Calculated properties

| Compound | System | Functional | Remark | Result |
|---|---|---|---|---|
| transition state of the gas-phase ligand exchange Ni(CH2CHCH2)Cp + BCl3 → NiCpCl + BCl2CH2CHCH2 | step 1 of 2 on the singlet surface | ωB97X-D3(BJ) | spin-contaminated | B-C bond distance (bond that forms during the reaction) 1.62 Å; Mayer bond order (MBO) of the B–C bond created during the reaction 0.93 |
| gaseous BMe2(OPh) | name: dimethyl(phenoxy)borane | ωB97X-D3(BJ) | - | distance between the central B atom and a coordinating C atom 1.573 Å; r(B-O) 1.377 Å; bond angle ∠(C–B–C) 124 °; smallest C–B–O bond angle 116 °; maximum C–B–O valence angle 120 ° |
| prereaction complex for the ligand exchange TaH(CH3)2Cl2(g) + BH3(g) → TaH2(CH3)Cl2(g) + BH2CH3(g) | multiplicity = 1 | ωB97X-D3(BJ) | - | B-C bond distance (bond that forms during the reaction) 3.16 Å; Mayer bond order (MBO) of the B–C bond created during the reaction 0.00 |
| transition state for gas-phase ligand exchange between B(CH2CH3)2(CH3) and Zn(C2H5)2 to give B(CH2CH3)3 and Zn(C2H5)(CH3) | step 1 of 2 on the singlet surface | ωB97X-D3(BJ) | - | scissile B–C bond distance 1.63 Å; Mayer bond order (MBO) of the B–C bond cleaved during the reaction 1.19; scissile Zn–C bond distance 2.03 Å; Mayer bond order (MBO) of the Zn–C bond cleaved during the reaction 0.74; B-C bond distance (bond that forms during the reaction) 2.25 Å; Mayer bond order (MBO) of the B–C bond created during the reaction 0.32 |